First-principles data

DFT (PBEsol) predicts that an atomically thin sheet of CdPb5O6 (using the CdSn5O6 cell parameters) (remark: doubtful) has an ionization energy of 4.70 eV. DFT (r2SCAN) gives an atomically thin sheet of USbAsO6 (under an in-plane biaxial strain of +2%) (remark: doubtful) an ionization energy of 6.59 eV.